First-principles data

At the rev-vdW-DF2 level, Sc(N(CH3)2)3 adsorbed on Al/Sc-terminated Al3Sc(111) precovered with 10.3 H per nm² (A = 2.03 nm²) (remark: the surface itself rearranges) shows a d_min(Sc–Al), adsorbate Sc to surface Al of 2.90 Å, a shortest adsorbate-surface Sc-Sc bond length of 3.40 Å, a d_min(N–Sc), adsorbate N to surface Sc of 2.26 Å, a longest intra-adsorbate Sc-N bond length of 2.26 Å, a longest intra-adsorbate C-N bond length of 1.48 Å and a r(Sc–C) within the adsorbate of 2.74 Å.